Task: estimate the r²SCAN result for tetragonal LaPdCuGe$_{2}$ (space group I$\bar{4}$m2, No. 119).
Answer: minimum copper–germanium bond distance d$_{min}$ 2.50 angstrom, minimum palladium–germanium bond distance d$_{min}$ 2.50 angstrom and minimum lanthanum–germanium bond distance d$_{min}$ 3.30 angstrom